First-principles data

According to DFT (r2SCAN), an In atom (with a share of the trapped electrons; neighbours O at 2.11, 2.12 and 2.13 Å; nearest metal In at 2.68 Å; 2.64 Å from the defect) at an O vacancy holding one H (charge -1; as H on metal; the missing O was bonded to 1 In, 1 Ga and 1 Zn; nearest metals Ga at 1.8 Å, Zn at 1.9 Å, In at 2.6 Å, Ga at 2.8 Å and Ga at 3.4 Å) in amorphous InGaZnO4 of low density (5.53 g/cm³) (remark: not checked against measurements; a learned potential made the glass; metals trap two of the electrons, and in HSE06 such forms are almost never as stable as charge +1; without the cell's charged background, about 0.2 eV higher per unit of positive charge; with the core hole its sign may differ) has an initial-state In 1s binding-energy shift (relative to its element's mean in the defect-free film) of 0.57 eV and an initial-state In 1s binding-energy shift (relative to the same atom without the defect) of 0.34 eV.